First-principles data

- O vacancy plus H close to the interface between monoclinic-phase HfO2(001) and amorphous SiO2, 0.6 Å into the amorphous SiO2 from interface 1: DFT-HSE06 (remark: one site in one model; the passivant doesn't stay bonded at the defect; a nearby site is lower; a lower state of another sort isn't counted; includes a wider rearrangement of the stack; not checked against measurements) passivation reaction energy (negative if exothermic) exchanging atoms with H2 molecules (Fermi level at mid-gap of monoclinic HfO2) 0.45 eV
- O vacancy with 2 H atoms added near the interface between HfO2 and GaN(0001), 0.8 Å into the amorphous HfO2 from interface 1, the Ga face, (0001), of GaN against HfO2: DFT-HSE06 (remark: one site in one model; includes a wider rearrangement of the stack; a lower structure may be missing; not checked against measurements) final-minus-initial energy of the passivation reaction, exchanging atoms with molecular H2, at E_F = E_v + E_g/2 of GaN -1.48 eV
- O vacancy decorated with 2 H atoms in the interfacial region of HfO2 on Si(001), 1.1 Å into the amorphous HfO2 from interface 1, the upper (001) face of Si against HfO2: DFT-r2SCAN (remark: one site in one model; not checked against measurements) energy of passivation with H2 molecules as the source or sink of atoms (E_F midway between the Si VBM and CBM, negative if exothermic) -0.66 eV
- Si on Ga's site with added H near the interface of Si3N4 on the polar faces of GaN, 0.8 Å into the GaN from interface 1, the Ga face, (0001), of GaN against Si3N4: HISS (remark: one site in one model; its depth differs with its charge; not checked against measurements) final-minus-initial energy of the passivation reaction, exchanging atoms with molecular H2, at E_F = E_v + E_g/2 of GaN -0.91 eV
- near-interface O vacancy with H incorporated in an amorphous Al2O3/bixbyite In2O3(001) stack, 0.0 Å into the amorphous Al2O3 from interface 2: DFT-r2SCAN (remark: one site in one model; includes a wider rearrangement of the stack; a lower structure may be missing; the passivant doesn't stay bonded at the defect; not checked against measurements) ΔE_pass (vs. molecular H2, E_F at bixbyite In2O3 midgap, negative if exothermic) -1.42 eV
- O-centered Al₂O dangling bond near the monolayer WSe2–amorphous Al2O3 interface after H addition, 1.3 Å into the amorphous Al2O3 from interface 1: HISS (remark: one site in one model; a lower structure may be missing; not checked against measurements) passivation reaction energy (negative if exothermic) exchanging atoms with H2 molecules at a Fermi level at mid-gap of monolayer WSe2 -1.04 eV
- V_As–2H complex near the Al2O3/As-terminated In0.5Ga0.5As(001) interface, 1.1 Å into the In0.5Ga0.5As from interface 1, the upper As-terminated (001) face of In0.5Ga0.5As against Al2O3: DFT-r2SCAN (remark: one site in one model; not checked against measurements) final-minus-initial energy of the passivation reaction, exchanging atoms with molecular H2, at E_F = E_v + E_g/2 of In0.5Ga0.5As -0.48 eV
- substitutional C on the Si site with added H near the Si3N4/Si(001) interface, 3.8 Å into the Si from interface 1: HISS (remark: one site in one model; not checked against measurements) energy of passivation with H2 molecules as the source or sink of atoms (E_F midway between the Si VBM and CBM, negative if exothermic) -0.70 eV
- an O vacancy with added H near the interface of amorphous SiO2 on amorphous InGaZnO4, 5.6 Å into the amorphous SiO2 from interface 2: DFT-r2SCAN (remark: one site in one model; the passivant doesn't stay bonded at the defect; not checked against measurements) ΔE_pass relative to H2 molecules, E_F at mid-gap of a-InGaZnO4 (negative = exothermic) 0.15 eV